DFT results

Task: estimate the r²SCAN result for pristine Si-terminated (112) surface of C11b MoSi2 (cut with its top layer 0.65 Å above the next (Mo) layer, primitive surface cell).
Answer: surface interlayer relaxation Δd_12/d_0 (negative for contraction) 22.3 %

Q: What does transition-state theory on optB88-vdW//r²SCAN+rVV10 give for pyrrole adsorbed on amorphous SiO2 with 4.1 OH per nm² (1.45 nm² cell, gas at 10 Pa) (remark: not checked against measurements; one patch of a glass that a learned potential made; the reference surface relaxed to a lower form; the slab has a lower form)?
A: The log10 of the fractional coverage of physisorbed or chemisorbed intact molecules in equilibrium with the gas at 250 °C, not counting reactions is -2.9.

Task: estimate the r²SCAN result for vacancy-mediated molybdenum diffusion in Ti [P6_3/mmc] (on Ti's site, paired with a vacancy of Ti) (remark: this method missed its lab check on differences between solutes; a lower path may be missing).
Answer: E_a for diffusion, equilibrium c_v 2.58 eV and activation energy of diffusion at a fixed vacancy concentration 0.24 eV

Task: estimate the LAK + Landauer transport result for the S impurity in a Σ7 [-111](321) symmetric tilt boundary of FCC Cu (substituting for Cu, 1.05 solute atoms per nm²) (remark: the same calculation in r2SCAN missed its lab check on pure metals' clean boundaries; may not be converged).
Answer: change in specific resistance relative to the clean grain boundary 0.125 fΩ m², RA 0.288 fΩ m², average reflection probability R 24.7 % and G/A (Landauer) 0.8596 ×10¹⁵ S/m²